Calculations on beryllium selenide in P4/nmm, #129 with r2SCAN+rVV10 yield a conduction-band effective mass parallel to the ab plane of 0.32 mₑ and an effective electron mass in the c direction of 1.3 mₑ.
With r2SCAN+U, we obtain for Fe4OF6 in C2/c a me* (26° from [001]) of 0.54 mₑ, an electron effective mass along the b axis of 0.59 mₑ and a [101̄]-direction electron mass of 0.62 mₑ.